Computed values

At the r²SCAN+rVV10 level, SiMe3(NHSiMe3) adsorbed on Si(111), with one CH3 on each top Si atom (molecularly adsorbed at 0.87 per nm²) shows a shortest nonbonded distance from adsorbate H to surface H of 2.41 Å.